First-principles data

Q: What does r2SCAN-D4//ωB97X-D3(BJ) give for the gas-phase dissociative ionization e⁻ + Rh(MeCp)(cod) → Rh(MeCp)⁺ + cod + 2 e⁻ (cod: 1,5-cyclooctadiene) (remark: not checked against measurements)?
A: The thermodynamic threshold (T = 0 K) is 10.15 eV.

Task: estimate the ωB97M-V//ωB97X-D3(BJ) result for the dissociative (e,2e) reaction of gas-phase TaO2F leading to neutral TaOF and the O⁺ ion (remark: not checked against measurements; spin-contaminated).
Answer: thermodynamic threshold (T = 0 K) 20.45 eV

Q: What does B2GP-PLYP-D3(BJ)//ωB97X-D3(BJ) give for the polar dissociation of an isolated RuHF molecule to RuF⁺ and H⁻ by electron impact (remark: not checked against measurements; a ground state's spin is unsure)?
A: The thermodynamic threshold (T = 0 K) is 10.33 eV.

Task: estimate the r2SCAN-D4//ωB97X-D3(BJ) result for the Se(NCO)⁺ + Cl + 2e⁻ channel in electron ionization of gaseous SeCl(NCO) (remark: not checked against measurements).
Answer: thermodynamic threshold (T = 0 K) 11.46 eV

Q: What does PBE0-D3(BJ)//ωB97X-D3(BJ) give for the polar dissociation of an isolated GaFBr molecule to GaF⁺ and Br⁻ by electron impact (remark: not checked against measurements)?
A: The thermodynamic threshold (T = 0 K) is 8.68 eV.

Q: What does CCSD(T)//ωB97X-D3(BJ) give for the polar dissociation of an isolated CF3CN molecule to CF2CN⁺ and F⁻ by electron impact (parent molecule: trifluoroacetonitrile) (remark: not checked against measurements)?
A: The thermodynamic threshold (T = 0 K) is 11.20 eV.

Q: What does r2SCAN-D4//ωB97X-D3(BJ) give for the dissociative (e,2e) reaction of gas-phase SiOF(OH) leading to neutral SiO(OH) and the F⁺ ion (remark: not checked against measurements)?
A: The thermodynamic threshold (T = 0 K) is 23.69 eV.

Q: What does PBE0-D3(BJ)//ωB97X-D3(BJ) give for dissociative electron capture by gaseous CHI to give CI + H⁻ (remark: not checked against measurements; a ground state's spin is unsure)?
A: The thermodynamic threshold (T = 0 K) is 2.76 eV.

Task: estimate the r2SCAN-D4//ωB97X-D3(BJ) result for the fragmentation of an isolated Os(OH)2 molecule into Os(OH)⁻ and OH upon electron attachment (remark: not checked against measurements; a ground state's spin is unsure).
Answer: thermodynamic threshold (T = 0 K) 3.30 eV

Q: What does ωB97M-V//ωB97X-D3(BJ) give for dissociative electron capture by gaseous TiF3(OH) to give TiF2(OH) + F⁻ (remark: not checked against measurements)?
A: The thermodynamic threshold (T = 0 K) is 2.25 eV.

Q: What does CCSD(T)//ωB97X-D3(BJ) give for the gas-phase dissociative electron attachment e⁻ + Al(acac) → Al⁻ + acac (acac: acetylacetonato) (remark: not checked against measurements)?
A: The thermodynamic threshold (T = 0 K) is 4.73 eV.

Q: What does ωB97M-V//ωB97X-D3(BJ) give for the RuCl(OH)⁺ + Cl + 2e⁻ channel in electron ionization of gaseous RuCl2(OH) (remark: not checked against measurements; a ground state's spin is unsure)?
A: The thermodynamic threshold (T = 0 K) is 11.77 eV.

Task: estimate the r2SCAN-D4//ωB97X-D3(BJ) result for the gas-phase dissociative ionization e⁻ + OsO2F → OsOF⁺ + O + 2 e⁻ (remark: not checked against measurements; a ground state's spin is unsure).
Answer: thermodynamic threshold (T = 0 K) 16.09 eV

Q: What does PBE0-D3(BJ)//ωB97X-D3(BJ) give for the gas-phase dissociative ionization e⁻ + GaMeBr2 → GaBr2⁺ + CH3 + 2 e⁻ (remark: not checked against measurements)?
A: The thermodynamic threshold (T = 0 K) is 10.86 eV.

Task: estimate the B2GP-PLYP-D3(BJ)//ωB97X-D3(BJ) result for the gas-phase dissociative electron attachment e⁻ + InMe2(OtBu) → InMe2 + OtBu⁻ (remark: not checked against measurements).
Answer: thermodynamic threshold (T = 0 K) 1.72 eV

Task: estimate the ωB97M-V//ωB97X-D3(BJ) result for the gas-phase ion-pair formation e⁻ + GeMeI3 → GeI3⁻ + CH3⁺ + e⁻ (remark: not checked against measurements).
Answer: thermodynamic threshold (T = 0 K) 8.90 eV

Q: What does B2GP-PLYP-D3(BJ)//ωB97X-D3(BJ) give for the gas-phase dissociative electron attachment e⁻ + InCpCl2 → InCpCl⁻ (rearranged) + Cl (remark: not checked against measurements)?
A: The thermodynamic threshold (T = 0 K) is 0.49 eV.

Task: estimate the B2GP-PLYP-D3(BJ)//ωB97X-D3(BJ) result for the gas-phase dissociative ionization e⁻ + MeSH → CH3⁺ + SH + 2 e⁻ (parent molecule: methanethiol) (remark: not checked against measurements).
Answer: thermodynamic threshold (T = 0 K) 12.80 eV

Q: What does B2GP-PLYP-D3(BJ)//ωB97X-D3(BJ) give for the gas-phase dissociative electron attachment e⁻ + PH(OMe) → P(OMe)⁻ + H (remark: not checked against measurements)?
A: The thermodynamic threshold (T = 0 K) is 2.46 eV.

Q: What does PBE0-D3(BJ)//ωB97X-D3(BJ) give for the gas-phase dissociative ionization e⁻ + GaH2(PH3) → GaH2⁺ + PH3 + 2 e⁻ (remark: not checked against measurements)?
A: The thermodynamic threshold (T = 0 K) is 7.60 eV.

Task: estimate the CCSD(T)//ωB97X-D3(BJ) result for the gas-phase dissociative electron attachment e⁻ + 4-MeC6H4NH2 → C7H7 (SMILES Cc1cc[c]cc1) + NH2⁻ (parent molecule: 4-methylaniline) (remark: not checked against measurements).
Answer: thermodynamic threshold (T = 0 K) 3.68 eV

Q: What does CCSD(T)//ωB97X-D3(BJ) give for the gas-phase dissociative electron attachment e⁻ + ReOCl → ReCl + O⁻ (remark: not checked against measurements; some of this molecule's thresholds have a large triples correction; a ground state's spin is unsure)?
A: The thermodynamic threshold (T = 0 K) is 5.22 eV.

Task: estimate the CCSD(T)//ωB97X-D3(BJ) result for the gas-phase dissociative ionization e⁻ + SiH3(OSiMe3) → SiH2(OSiMe3)⁺ + H + 2 e⁻ (remark: not checked against measurements).
Answer: thermodynamic threshold (T = 0 K) 10.63 eV

Q: What does B2GP-PLYP-D3(BJ)//ωB97X-D3(BJ) give for the gas-phase dissociative electron attachment e⁻ + nPrNH2 → nPr + NH2⁻ (parent molecule: propylamine) (remark: not checked against measurements)?
A: The thermodynamic threshold (T = 0 K) is 2.85 eV.

Task: estimate the r2SCAN-D4//ωB97X-D3(BJ) result for the gas-phase dissociative ionization e⁻ + CHClI2 → CHI2⁺ + Cl + 2 e⁻.
Answer: thermodynamic threshold (T = 0 K) 10.74 eV

Task: estimate the CCSD(T)//ωB97X-D3(BJ) result for the TaBr⁺ + Br + 2e⁻ channel in electron ionization of gaseous TaBr2 (remark: not checked against measurements; a ground state's spin is unsure).
Answer: thermodynamic threshold (T = 0 K) 11.82 eV

Q: What does B2GP-PLYP-D3(BJ)//ωB97X-D3(BJ) give for the gas-phase dissociative electron attachment e⁻ + Ru(dmbd)(CO)2 → Ru(CO)2⁻ + dmbd (dmbd: 2,3-dimethylbutadiene) (remark: not checked against measurements)?
A: The thermodynamic threshold (T = 0 K) is 1.55 eV.

Task: estimate the B2GP-PLYP-D3(BJ)//ωB97X-D3(BJ) result for the gas-phase dissociative ionization e⁻ + Si(SiMe3)Cl3 → SiCl3⁺ + SiMe3 + 2 e⁻ (remark: not checked against measurements).
Answer: thermodynamic threshold (T = 0 K) 11.41 eV

Q: What does ωB97M-V//ωB97X-D3(BJ) give for dissociative electron capture by gaseous PFBr2 to give PBr2 + F⁻ (remark: not checked against measurements)?
A: The thermodynamic threshold (T = 0 K) is 1.61 eV.

Q: What does B2GP-PLYP-D3(BJ)//ωB97X-D3(BJ) give for the gas-phase dissociative electron attachment e⁻ + CH2SiMe3 → CH3Si(CH2)CH3⁻ + CH3 (parent molecule: trimethylsilylmethyl radical) (remark: not checked against measurements)?
A: The thermodynamic threshold (T = 0 K) is 2.45 eV.

Q: What does ωB97M-V//ωB97X-D3(BJ) give for the polar dissociation of an isolated AgCl(N2) molecule to Ag(N2)⁺ and Cl⁻ by electron impact (remark: not checked against measurements)?
A: The thermodynamic threshold (T = 0 K) is 6.89 eV.

Q: What does PBE0-D3(BJ)//ωB97X-D3(BJ) give for the dissociative (e,2e) reaction of gas-phase NbO2(OH) leading to neutral NbO(OH) and the O⁺ ion (remark: not checked against measurements)?
A: The thermodynamic threshold (T = 0 K) is 20.41 eV.